Simulation summary

According to TPSSh, Sr2ScNbO6 (R-3) has a calculated band gap of 4.10 eV. At the DFT-PBEsol level, K2AcSbS4 (P2/m) shows a volume of 27.9 Å³/atom. At the DFT-PBEsol level, LiLuPtSn (F-43m) (remark: doubtful) shows a mean electron effective mass of 1.11 m_e. At the DFT-PBEsol level, Mg3YZn4 (P4/mmm) shows a bulk modulus of 60 GPa. At the PET-OMat-S (machine-learned potential) level, ordered ZrW0.5Mo1.5 (R-3m) shows a volume of 18.5 Å³/atom. According to DFT-HSE06, Mg4Zn2GeO8 (I4/mmm) has a calculated band gap of 4.21 eV. At the DFT-HSE06 level, SrZnO2 (R-3m) ((0001) biaxial strain, ε = -2.4%) shows a strain normal to the (0001) plane of 1.165 %. According to DD-RSH-CAM, Cd2HfO4 (C2/m) (+0.75% biaxial strain in the (001) plane) has a calculated band gap of 4.25 eV. At the DFT-HSE06 level, SrAu2Al (R-3m) shows a calculated band gap of 0.00 eV. According to DFT (LDA), SrAg2Se2 (I4/mmm) has a volume of 21.7 Å³/atom. According to DFT-PBEsol, InGaAlBSb4 (I-4) has a lowest optical phonon at the zone centre (negative if imaginary) of 55.49 cm⁻¹. At the PBEsol+D3(BJ) level, CsKAuP (P21/m) shows a formation energy of -0.52 eV/atom.